Computed values

MACE-MPA-0 (machine-learned potential) gives LaCu2Ge2 (I4/mmm, #139) (remark: without LO-TO splitting) a highest optical phonon frequency at Γ of 202 cm^-1.